W at the Σ5 (310)[001] symmetric tilt grain boundary in fcc Ir, 1.07 solute atoms per nm² by RPBE (remark: the same calculation in r2SCAN missed its lab check) -> energy change on moving the solute from its most stable bulk Ir site to the most stable segregation site (negative if bound) -0.29 eV